DFT results

Calculations on acetic acid adsorbed on Ge(111), with one Cl on each top Ge atom (coverage 0.80 per nm², intact) with r2SCAN+rVV10 yield a closest nonbonded contact between adsorbate O and surface Cl of 3.19 Å, a largest change in C–H bond distance upon adsorption of 0.003 Å, a largest change in C–O bond distance upon adsorption of 0.002 Å and a largest change in O–H bond distance upon adsorption of 0.001 Å.